Crystal, Space group, System, Theory, Result, experiment
ScN, P63/mmc, -1.5% biaxial strain in the (0001) plane, LDA, unit cell dimension a 3.605 Å; c-axis length 4.446 Å; ρ 3.914 g/cc; average distance from each atom to its closest neighbor 2.081 Å; shortest bond length from Sc to its first coordination sphere 2.081 Å; maximum first-shell bond length around scandium 2.223 Å, "unstrained ScN (cubic, Fm-3m): density 4.21 g/cm³ (theoretical density)"
orthorhombic ordered Ba0.5Sr0.5RuO3, Imm2, -2.4% biaxial strain in the (001) plane, PBE, magnetic moment 0.38 μ_B/atom, -
monoclinic Ga2NP, Cm, -, PBEsol+D3, formation energy per atom -0.37 eV atom⁻¹, -
orthorhombic ScPb2NbO6, Amm2, -1.5% biaxial strain in the (100) plane, PBE, "directionally averaged hole effective mass (harmonic mean) 0.629 m₀; strain energy 3.328 meV per atom; average in-plane normal stress (+ tensile, − compressive) -2.326 GPa", -